r²SCAN ΔSCF on r²SCAN+rVV10 geometries predicts that a Cl atom (bonded to Ta; Cl-Ta 2.33 Å; one of 3 alike) of intact adsorbed TaCl5 on bare Ge(100) in the p(2×2) buckled-dimer reconstruction (adsorption density 0.78 nm⁻²) (remark: not checked against measurements) has a Cl 2p3/2 initial-state CLS relative to the Cl bonded to Ta in the free TaCl5 molecule, mean of 5 such atoms of -0.34 eV.